- Ca4Se5Zn (I-4m2): PBEsol+U harmonic mean of the directional hole effective masses 1.556 m₀
- Cs3LaSc2S6 (Cm): r²SCAN+rVV10 (remark: doubtful) harmonic mean of the directional hole effective masses 0.780 m₀
- AlIn2N5Y2 (R-3m): MGGAC harmonic mean of the directional hole effective masses 0.657 m₀
- Ca2CdZn2Te5 (I-4m2): r²SCAN harmonic mean of the directional hole effective masses 0.536 m₀
- Hf2N2Se (Immm): TASK harmonic mean of the directional hole effective masses 0.540 m₀
- Al2N3Sc (I-4m2): BEEF-vdW (remark: doubtful) harmonic mean of the directional hole effective masses 1.881 m₀
- Sr4GeSI2 (P2/m): optB88-vdW (remark: doubtful: the gap is so narrow that the bands may be inverted) harmonic mean of the directional hole effective masses 0.248 m₀
- Li2MgSe4Sn (I-4): GGA-PBEsol harmonic mean of the directional hole effective masses 0.509 m₀, Voigt–Reuss–Hill shear modulus 11.98 GPa, Hill-averaged Young's modulus 31.97 GPa, elastic constant C11 40.31 GPa, elastic constant C12 25.15 GPa, elastic constant C13 28.89 GPa
- F8SrY2 (C2/m): rev-vdW-DF2 harmonic mean of the directional hole effective masses 4.015 m₀
- CdMg2S5Zn2 (R3m): GGA-PBEsol harmonic mean of the directional hole effective masses 0.582 m₀, Voigt–Reuss–Hill shear modulus 21.73 GPa, Hill-averaged Young's modulus 58.65 GPa, elastic constant C11 95.89 GPa, elastic constant C12 51.60 GPa
- SrZrF6 (Fm-3m): GGA-PBEsol (remark: doubtful) harmonic mean of the directional hole effective masses 5.896 m₀
- CsFr2I6K3 (C2/m): GGA-PBEsol harmonic mean of the directional hole effective masses 1.087 m₀, Voigt–Reuss–Hill shear modulus 5.01 GPa, Hill-averaged Young's modulus 13.03 GPa, ν (Hill average) 0.299, polycrystalline longitudinal elastic wave velocity vl 2.082 km s⁻¹
- Cd3Mg2SSe4 (R3m): r²SCAN harmonic mean of the directional hole effective masses 0.429 m₀
- BrCl5Cs2Ge (I4mm): r²SCAN+D3(BJ) (remark: doubtful) harmonic mean of the directional hole effective masses 1.816 m₀
- Mg4SSeTe2 (P3m1): r²SCAN harmonic mean of the directional hole effective masses 0.555 m₀
- AgCdCuS4Sn (I-4): r²SCAN harmonic mean of the directional hole effective masses 0.257 m₀, ω_max(Γ) of the simulation cell 321.6 cm^-1
- Al2GaLuSe6 (R3m): AK13 harmonic mean of the directional hole effective masses 0.736 m₀
- Ga6P3Sb2As (Cm): HSEsol harmonic mean of the directional hole effective masses 0.198 m₀, enthalpy of mixing ΔH_mix from the Cm end members Ga2PAs and Ga2PSb 3.061 meV per atom
- Al3AsGaSb3 (Pmm2): HSE harmonic mean of the directional hole effective masses 0.189 m₀, Voigt–Reuss–Hill shear modulus 35.41 GPa, Hill-averaged Young's modulus 88.51 GPa, ω_max(Γ) of the simulation cell 350.6 cm^-1, enthalpy of mixing ΔH_mix from the Pmm2 end members GaAl3As4 and GaAl3Sb4 27.86 meV per atom, ν (Hill average) 0.250
- BaIn4O9Sr2 (R32): r²SCAN (remark: doubtful) harmonic mean of the directional hole effective masses 1.337 m₀
- As2H2O6Zr (P-3): r²SCAN harmonic mean of the directional hole effective masses 1.177 m₀
- lanthanum oxytelluride (P-3m1): LDA (VWN) harmonic mean of the directional hole effective masses 0.544 m₀
- CsH2P (Imm2): r²SCAN harmonic mean of the directional hole effective masses 0.760 m₀
- AsO4Sb (I4_1md): r²SCAN harmonic mean of the directional hole effective masses 0.870 m₀